We ran r²SCANh on pyrochlore neodymium stannate (remark: 4f levels left out) and found that its computed lowest direct bandgap is 4.45 eV. Experiment gives it a band gap of 3.5 eV (pyrochlore).

When the cesium potassium titanium oxide CsKTiO$_{3}$ (C2/c, No. 15) is calculated with hybrid DFT (HSE06), the computed lowest direct bandgap is 5.47 eV.

We ran hybrid DFT (HSE06) on CdAlSbS (Pmn2$_{1}$, No. 31) and found that its computed lowest direct bandgap is 1.47 eV.

When ordered Mg$_{0.2}$Zn$_{0.8}$Te (I-4, No. 82) is calculated with hybrid DFT (HSE06), the computed lowest direct bandgap is 2.36 eV, the computed E$_{gap}$ with SO coupling is 2.06 eV, the density is 5.13 g/cm³ and the energy relative to competing phases is 8 meV/atom.

We ran r²SCANh on ZnAl$_{2}$GeN$_{4}$ (Pmn2$_{1}$, No. 31) and found that its computed lowest direct bandgap is 4.37 eV, its computed E$_{gap}$ with SO coupling is 4.37 eV, its density is 4.77 g/cm³ and its energy relative to competing phases is -2 meV/atom.

We ran DFT (r2SCAN) on Ba4Lu6O13 (Iba2) and found that its computed lowest direct bandgap is 2.56 eV.

When the strontium vanadium oxide SrV$_{2}$O$_{5}$ (Pmmn, No. 59) is calculated with hybrid DFT (HSE06), the computed lowest direct bandgap is 3.32 eV.

When the barium molybdenum oxide Ba$_{3}$MoO$_{6}$ (P2$_{1}$/c, No. 14) is calculated with hybrid DFT (HSE06), the computed lowest direct bandgap is 3.65 eV.

We ran hybrid DFT (HSE06) on DyAlO$_{3}$ (dysprosium aluminate) (Pnma, No. 62) (remark: 4f levels left out) and found that its computed lowest direct bandgap is 7.45 eV.

When the yttrium bismuth telluride YBiTe$_{3}$ (R3m, No. 160) is calculated with HSE06+D3, the computed lowest direct bandgap is 1.25 eV, the density is 7.06 g/cm³ and the energy relative to competing phases is 41 meV/atom. In experiments on YBiTe3 (Bi2Te2S type, R-3m), the density is 6.7 g/cm³ (X-ray density).

When Ba$_{3}$(BO$_{3}$)$_{2}$ (barium orthoborate) (R-3c, No. 167) is calculated with hybrid DFT (HSE06), the computed lowest direct bandgap is 6.07 eV.

We ran r²SCAN+U on SrCoRuO5 (C2/c) and found that its computed lowest direct bandgap is 0.81 eV and its computed E$_{gap}$ with SO coupling is 0.32 eV.

We ran r²SCANh on the sodium copper selenide NaCuSe$_{2}$ (Pnnm, No. 58) and found that its computed lowest direct bandgap is 1.57 eV, its density is 4.49 g/cm³ and its energy relative to competing phases is 19 meV/atom.

When the vanadium tungsten oxide V$_{2}$WO$_{8}$ (Cm, No. 8) is calculated with hybrid DFT (HSE06), the computed lowest direct bandgap is 3.01 eV.

When chalcopyrite BeGeP$_{2}$ is calculated with HSE06+D3, the computed lowest direct bandgap is 1.81 eV, the density is 3.56 g/cm³ and the energy relative to competing phases is -38 meV/atom.

We ran hybrid DFT (HSE06) on the strontium oxide SrO$_{3}$ (Aea2, No. 41) and found that its computed lowest direct bandgap is 4.50 eV and its computed E$_{gap}$ with SO coupling is 4.50 eV.